Calculated properties

product complex of the gas-phase abstraction Ru(Me-amd)2(CO)2 + OH → Ru(CH3NC(CH3)NCH2)(Me-amd)(CO)2 + H2O, doublet; Me-amd: N,N'-dimethylacetamidinate by ωB97X-D3(BJ) → r(C–H) of the scissile bond 2.92 Å, MBO(C–H) for the bond broken during the reaction 0.00, O-H internuclear distance for the bond formed in going from reactants to products 0.97 Å, O-H MBO (bond formed on reaction) 0.99
transition state of the gas-phase abstraction Ru(CH2CHCHCH2)(PhEt) + O → Ru(cyclo[C(CH2CH2)CHCHCHCHCH])(CH2CHCHCH2) + OH, triplet path; PhEt: ethylbenzene by ωB97X-V → r(C–H) for the bond being broken 1.38 Å, Mayer bond order for the C-H bond being cleaved 0.48, O···H separation in the nascent bond 1.13 Å, Mayer bond order (MBO) of the O–H bond being formed 0.58
transition state of the gas-phase abstraction Cu(P(CH3)3)(acac) + NH2 → Cu(P(CH2)(CH3)2)(acac) + NH3, doublet path; acac: acetylacetonate by ωB97X-D3(BJ) → r(C–H) for the bond being broken 1.51 Å, Mayer bond order for the C-H bond being cleaved 0.51, N···H separation in the nascent bond 1.26 Å, Mayer bond order (MBO) of the N–H bond being formed 0.48
gas-phase abstraction reaction between Rh(Me-amd)(CO)2 and CH3 producing Rh(CH3NC(CH2)NCH3)(CO)2 plus CH4, Me-amd: N,N'-dimethylacetamidinate by ωB97X-D3(BJ) → d(C-H) for the reacting bond of reactant 1 1.10 Å, Mayer bond order (MBO) of the reactive C–H bond in the first reactant 0.94, Hirshfeld charge q_Rh in reactant 1 0.22 e, Hirshfeld atomic charge of the carbon at the reaction centre in the first reactant -0.10 e
saddle point for the gas-phase Hf(CH3O)4 + F → Hf(CH3O)3(HCHO) + HF abstraction reaction, reaction path with 2S+1 = 2 by ωB97X-D3(BJ) → r(C–H) for the bond being broken 1.32 Å, Mayer bond order for the C-H bond being cleaved 0.58, F···H separation in the nascent bond 1.28 Å, Mayer bond order (MBO) of the F–H bond being formed 0.33
gas-phase abstraction Cu(P(CH3)3)(acac) + OH → Cu(CH3C(O)CHC(CH2)O)(P(CH3)3) + H2O, acac: acetylacetonate by ωB97X-D3(BJ) → d(C-H) for the reacting bond of reactant 1 1.10 Å, Mayer bond order (MBO) of the reactive C–H bond in the first reactant 0.96, Hirshfeld charge q_Cu in reactant 1 0.29 e, Hirshfeld atomic charge of the carbon at the reaction centre in the first reactant -0.12 e
the product complex of the gas-phase abstraction Ni(tmeda)Cl2 + NH2 → Ni(CH3N(CH2)CH2CH2N(CH3)CH3)Cl2 + NH3, doublet; tmeda: tetramethylethylenediamine by ωB97X-D3(BJ) (remark: spin-contaminated) → r(C–H) of the scissile bond 3.22 Å, MBO(C–H) for the bond broken during the reaction 0.00, N-H internuclear distance for the bond formed in going from reactants to products 1.01 Å, N-H MBO (bond formed on reaction) 0.96
reactant complex of the gas-phase abstraction Rh(EtCp)(CO)2 + NH2 → Rh(cyclo[C(CHCH3)CHCHCHCH])(CO)2 + NH3, doublet state by ωB97X-D3(BJ) → r(C–H) of the scissile bond 1.10 Å, MBO(C–H) for the bond broken during the reaction 0.93, N-H internuclear distance for the bond formed in going from reactants to products 2.85 Å, N-H MBO (bond formed on reaction) 0.00
the transition state of the gas-phase abstraction Cu(Me-amd) + CH3 → Cu(CH3NC(CH3)NCH2) + CH4, doublet path; Me-amd: N,N'-dimethylacetamidinate by ωB97X-D3(BJ) → r(C–H) for the bond being broken 1.48 Å, Mayer bond order for the C-H bond being cleaved 0.41, C···H separation in the nascent bond 1.53 Å, Mayer bond order (MBO) of the C–H bond being formed 0.33
gas-phase abstraction pathway from Si(CH3)4 + CH3 to Si(CH2)(CH3)3 + CH4 by ωB97X-D3(BJ) → d(C-H) for the reacting bond of reactant 1 1.10 Å, Mayer bond order (MBO) of the reactive C–H bond in the first reactant 0.93, Hirshfeld atomic charge of the carbon at the reaction centre in the first reactant -0.24 e
gas-phase abstraction W((CH3)3CN)2(N(CH3)2)2 + H → W((CH3)3CN)2(CH3NCH2)(N(CH3)2) + H2 by ωB97X-D3(BJ) → d(C-H) for the reacting bond of reactant 1 1.10 Å, Mayer bond order (MBO) of the reactive C–H bond in the first reactant 0.95, Hirshfeld charge q_W in reactant 1 0.65 e, Hirshfeld atomic charge of the carbon at the reaction centre in the first reactant -0.07 e
the transition state of the gas-phase abstraction Ru(chd)(CO)3 + O → Ru(cyclo[CH2CHCHCHCHCH])(CO)3 + OH, triplet path; chd: 1,3-cyclohexadiene by ωB97X-D3(BJ) → r(C–H) for the bond being broken 1.25 Å, Mayer bond order for the C-H bond being cleaved 0.60, O···H separation in the nascent bond 1.26 Å, Mayer bond order (MBO) of the O–H bond being formed 0.39
gas-phase abstraction from the aluminum complex Al(N(CH3)2)3 by Br, yielding Al(CH3NCH2)(N(CH3)2)2 and HBr by ωB97X-D3(BJ) → d(C-H) for the reacting bond of reactant 1 1.11 Å, Mayer bond order (MBO) of the reactive C–H bond in the first reactant 0.95, Hirshfeld charge q_Al in reactant 1 0.58 e, Hirshfeld atomic charge of the carbon at the reaction centre in the first reactant -0.07 e
gas-phase O + Al(CH3)2Cl abstraction product complex before dissociation into Al(CH2)(CH3)Cl and OH, in the S = 1 spin state by ωB97X-D3(BJ) → r(C–H) of the scissile bond 4.00 Å, MBO(C–H) for the bond broken during the reaction 0.00, O-H internuclear distance for the bond formed in going from reactants to products 0.96 Å, O-H MBO (bond formed on reaction) 0.94
gas-phase oxidative-addition pathway from Ir(CH2CHCH2)(CO)2 + CH4 to IrH(CH2CHCH2)(CH3)(CO)2 by ωB97X-D3(BJ) → r(C···H) in the product (cleaved bond) 2.47 Å, Mayer bond order (MBO) of the cleaved C–H bond in the product 0.07, Ir-C distance in the product (new bond) 2.14 Å, Ir–C Mayer bond order in the product (new bond) 0.82, Ir-H distance in the product (new bond) 1.60 Å, Ir–H Mayer bond order in the product (new bond) 0.81
the product complex of the gas-phase abstraction Rh(C2H4)2(acac) + O → Rh(CH3C(O)CHC(CH2)O)(C2H4)2 + OH, triplet; acac: acetylacetonate by ωB97X-D3(BJ) → r(C–H) of the scissile bond 3.81 Å, MBO(C–H) for the bond broken during the reaction 0.00, O-H internuclear distance for the bond formed in going from reactants to products 0.97 Å, O-H MBO (bond formed on reaction) 0.96
gas-phase abstraction Rh(MeCp)(chd) + Br → Rh(cyclo[C(CH2)CHCHCHCH])(chd) + HBr, chd: 1,3-cyclohexadiene by ωB97X-D3(BJ) → d(C-H) for the reacting bond of reactant 1 1.10 Å, Mayer bond order (MBO) of the reactive C–H bond in the first reactant 0.96, Hirshfeld charge q_Rh in reactant 1 0.33 e, Hirshfeld atomic charge of the carbon at the reaction centre in the first reactant -0.11 e
product complex for the gas-phase abstraction reaction Nb(CH3)3Cl2 + OH → Nb(CH2)(CH3)2Cl2 + H2O, doublet state by ωB97X-D3(BJ) → r(C–H) of the scissile bond 3.56 Å, MBO(C–H) for the bond broken during the reaction 0.00, O-H internuclear distance for the bond formed in going from reactants to products 0.97 Å, O-H MBO (bond formed on reaction) 0.96
gas-phase SiCl(CH3)3 + CH3 → SiCl(CH2)(CH3)2 + CH4 abstraction transition state, reaction path with 2S+1 = 2 by ωB97X-D3(BJ) → r(C–H) for the bond being broken 1.32 Å, Mayer bond order for the C-H bond being cleaved 0.51, C···H separation in the nascent bond 1.37 Å, Mayer bond order (MBO) of the C–H bond being formed 0.52
gas-phase abstraction SiH(N(CH3)2)3 + Br → SiH(N(CH2)(CH3))(N(CH3)2)2 + HBr by ωB97X-D3(BJ) → d(C-H) for the reacting bond of reactant 1 1.10 Å, Mayer bond order (MBO) of the reactive C–H bond in the first reactant 0.95, Hirshfeld atomic charge of the carbon at the reaction centre in the first reactant -0.06 e
gas-phase Si(CH3)4 + NH2 → Si(CH2)(CH3)3 + NH3 abstraction transition state, reaction path with 2S+1 = 2 by ωB97X-D3(BJ) → r(C–H) for the bond being broken 1.30 Å, Mayer bond order for the C-H bond being cleaved 0.56, N···H separation in the nascent bond 1.30 Å, Mayer bond order (MBO) of the N–H bond being formed 0.51
product complex of the gas-phase abstraction Ru(C2H5)Cp(CO)2 + O → Ru(C2H4)Cp(CO)2 + OH, in the S = 1 spin state by ωB97X-D3(BJ) → r(C–H) of the scissile bond 3.58 Å, MBO(C–H) for the bond broken during the reaction 0.00, O-H internuclear distance for the bond formed in going from reactants to products 0.96 Å, O-H MBO (bond formed on reaction) 0.97